## Cd1 O8 W2 Zn1 in No. 3
MACE-MPA-0 (machine-learned potential) results
remark: without LO-TO splitting
highest Γ-point phonon frequency: 844 cm⁻¹